DFT results

Task: estimate the r²SCAN result for Al4InNPAs3 (Cm).
Answer: minimum optical phonon frequency ω_min at the Γ point (imaginary modes negative) 79.95 cm⁻¹

Q: What does r²SCAN give for AlPbO3 (aluminum lead oxide) (No. 162)?
A: The minimum optical phonon frequency ω_min at the Γ point (imaginary modes negative) is 79.75 cm⁻¹, the average κL at room temperature is 11.64 W/mK, the phonon thermal conductivity κph in the plane normal to c at room temperature is 13.83 W/mK and the average κL at room temperature (isotopically pure) is 11.66 W/mK.

Q: What does MACE-MPA-0 (machine-learned potential) give for the La-Ni-Al compound LaNi2Al3 (No. 191)?
A: The minimum optical phonon frequency ω_min at the Γ point (imaginary modes negative) is 96.17 cm⁻¹.

Task: estimate the HSE06 result for the Ta-Mo compound Ta5Mo (No. 164).
Answer: minimum optical phonon frequency ω_min at the Γ point (imaginary modes negative) 102.6 cm⁻¹